Calculations on the 99Ru Mössbauer parameters of cubic ordered Hf₀.₅Ti₀.₅Ru in Fm3̄m, #225 with DFT-r2SCAN yield a Ru Mössbauer shift δ (w.r.t. Ru metal) of -0.05 mm/s and a Ru Mössbauer quadrupole coupling constant e²qQ of 0.00 mm/s.
With DFT-r2SCAN, we obtain for Ca5Pd2Au2 in Cmce a N(EF) with SOC of 0.49 per eV per atom.
With r2SCAN + spin-orbit coupling, we obtain for orthorhombic C₂H₁₀CrN₂O₄ in P2₁2₁2₁, #19 a r2SCAN band gap with spin-orbit coupling of 3.55 eV.
Calculations on NbPd6Au in P4/mmm with DFT-r2SCAN yield a ⟨V_Bader⟩(Nb) of 12.4 Å³, a ⟨V_Bader⟩(Pd) of 15.5 Å³ and a ⟨V_Bader⟩(Au) of 17.9 Å³.
With DFT-r2SCAN, we obtain for hexagonal PtCo₄V in P6/mmm, #191 a magnitude of the Co quadrupole coupling constant of 34.4 MHz and a highest-frequency Co NQR line of 7.37 MHz.
With DFT-r2SCAN, we obtain for monoclinic Pt₂AgSe₄ in P2/m, #10 a principal EFG component Vzz at the Ag site of -8.25 ×10²¹ V/m² and an asymmetry parameter η of the Ag EFG tensor of 0.39.
Calculations on monoclinic AuPd₂Ca₂ in C2/c, #15 with DFT-r2SCAN yield a volume of 21 Å^3/atom.
Calculations on orthorhombic Sn₅Zn₃Sr₂ in Ibam, #72 with DFT-r2SCAN yield a volume of 26 Å^3/atom.